monoclinic O2Zr, nearest-neighbor Sc_{Zr}–H_{i} pair, charge -1, spin 1/2, about C1 symmetry, nucleus: Zr with 7 O at 2.13 to 2.26 Å, with the most spin
functional: hybrid DFT (HSE06)
remark: hardly checked against measurements for such a metal; this charge is never the stable one; much of the isotropic part may be the PAW potential's error; the isotropic part is numerically unsure by about 3 MHz; the orbital term is left out, and may be large; the isotropic part lacks core polarization
zirconium-91 principal hyperfine coupling (smallest in magnitude): 50.6 MHz
A(⁹¹Zr) principal value (middle in magnitude): 75.4 MHz
A(⁹¹Zr) principal value (largest in magnitude): 93.6 MHz

HfZrO4 in Pc, Mg on Hf's site next to Sr on Hf's site, polar orthorhombic phase, Hf and Zr in alternate (001) planes, charge -1, spin 1/2, about C1 symmetry, nucleus: Zr with 7 O at 2.04 to 2.50 Å, 3.46 Å from the atom with the most spin
functional: hybrid DFT (HSE06)
remark: this charge is never the stable one; the isotropic part is numerically unsure by about 3 MHz; the isotropic part lacks core polarization
zirconium-91 principal hyperfine coupling (smallest in magnitude): 3.87 MHz
A(⁹¹Zr) principal value (middle in magnitude): 5.27 MHz
A(⁹¹Zr) principal value (largest in magnitude): 5.72 MHz